Calculated properties

Q: What does r2SCAN with HSE06 band edges + a polaron self-interaction correction give for carbon incorporated on the silicon sublattice in β-Si₃N₄ (growth conditions chosen to minimise the dopant's formation energy, chemical potentials of 0 eV (C) and -1.6 eV (Si) referenced to the elements) (remark: not checked against measurements)?
A: The formation energy (charge +1, Fermi level at VBM) is 3.97 eV.

Q: What does HSE06-D3(BJ)//r2SCAN+rVV10 give for the reaction O-[C3H9Si]* + RuCp2 → O-Ru(C5H5)* + [C3H9Si]C5H5 (RuCp2 = bis(cyclopentadienyl)ruthenium) at a full inhibitor layer of (dimethylamino)trimethylsilane (bound by SiMe3(NMe2) + H* → SiC3H9* + C2H7N; 2.8 per nm²) on amorphous SiO₂ surface with an OH density of 4.1 nm⁻² (cell footprint 1.45 nm²) (remark: not checked against measurements; one patch of a glass that a learned potential made; the slab has a lower form)?
A: The reaction energy from the separated reactants to the adsorbed products is 2.55 eV and the ΔE, separated reactants → separated products is 3.69 eV.

Q: What does rev-vdW-DF2//r2SCAN+rVV10 give for the reaction SiH3CH3(g) → SiH2CH3* + H* (dissociative adsorption) at the two atoms of one dimer (bare Si and bare Si) on clean Si(001)-2×1 at an in-plane strain of −1.5% (cell cross-section 2.29 nm² parallel to the surface) (remark: r2SCAN+rVV10 missed its lab check on barriers)?
A: The Ea (relative to the adsorbed state) is 0.36 eV, the transition state energy with respect to the isolated reactants is -0.16 eV and the reverse reaction barrier is 1.94 eV.

Task: estimate the ωB97M-V//ωB97X-D3(BJ) result for gaseous RuF2(OH) (name: difluoro(hydroxo)ruthenium).
Answer: relative electronic energy of the doublet state (quartet = 0) 0.15 eV